First-principles data

1. Ti2TaLi (P4/mmm): DFT-PBEsol mass density 6.694 g/cm³, average nearest-neighbor distance ⟨d_NN⟩ 2.796 Å, lattice constant a 3.134 Å, length of lattice vector c 7.162 Å, average distance from the Li site to its 14 nearest neighbors 3.101 Å
2. Pt3InC (Pm-3m): DFT-r2SCAN mass density 15.70 g/cm³, average nearest-neighbor distance ⟨d_NN⟩ 2.286 Å, lattice constant a 4.223 Å, average distance from the Pt site to its 2 nearest neighbors 2.112 Å
3. Li2TlPO4 (I-42m): DFT-r2SCAN mass density 5.204 g/cm³, average nearest-neighbor distance ⟨d_NN⟩ 1.837 Å, lattice constant a 5.260 Å, length of lattice vector c 7.225 Å, average distance from the P site to its 4 nearest neighbors 1.552 Å
4. Hf4C2SbP (P-6m2): DFT-r2SCAN mass density 11.40 g/cm³, average nearest-neighbor distance ⟨d_NN⟩ 2.437 Å, lattice constant a 3.408 Å, length of lattice vector c 12.90 Å, average distance from the Hf site to its 3 nearest neighbors 2.319 Å